DFT (LDA) run on CuAl2-type iron digermanide finished: net magnetic moment μ = 0.37 μ_B/atom
HSEsol run on AuCu2SbS4 (I-42m), -1% uniaxial strain along [001] (remark: doubtful) finished: theoretical minimum direct energy gap = 0.466 eV
DFT-r2SCAN run on Cu2SnSb2 (R-3m) finished: volume per atom = 21.1 Å³/atom
DFT-r2SCAN run on LaAg2Al2 (I4/mmm), +0.75% biaxial strain in the (110) plane finished: DOS within ~0.2 eV of EF = 0.574 states/eV per atom, E(ε) − E(0) = 0.885 meV per atom, mean in-plane stress (negative in compression) = 0.839 GPa
DFT-HSE06 run on MnGa2 (P4/mmm) (remark: doubtful) finished: lowest zone-center optical phonon frequency (negative if imaginary) = 63.31 cm-1
DFT-PBEsol run on MgCuZnCdSe4 (I-4), at 4 GPa finished: lowest zone-center optical phonon frequency (negative if imaginary) = 46.92 cm-1
DFT-PBEsol run on Ta2NbAsP2 (Amm2), -1% uniaxial strain along [001] (remark: without LO-TO splitting) finished: maximum zone-center phonon frequency (no LO-TO splitting) = 377 cm-1
r²SCAN+rVV10 run on CaScPt2Ga2 (P-3m1), on the lattice of SrScPt2Ga2 finished: DOS within ~0.2 eV of EF = 0.578 states/eV per atom
r²SCAN+D3(BJ) run on Sn3SeS5 (P3m1), +0.75% biaxial strain in the (0001) plane finished: E(ε) − E(0) = 1.271 meV per atom, mean in-plane stress (negative in compression) = 1.138 GPa
DFT-HSE06 run on ZrNbAs (I4/mmm), -0.8% biaxial strain in the (001) plane finished: DOS within ~0.2 eV of EF = 0.485 states/eV per atom, mean in-plane stress (negative in compression) = -2.663 GPa
MACE-MPA-0 (machine-learned potential) run on CsGeSb (P3m1) finished: E_f = -0.25 eV atom⁻¹
DFT-r2SCAN run on PdAgN2 (P63/mmc) finished: volume per atom = 12.6 Å³/atom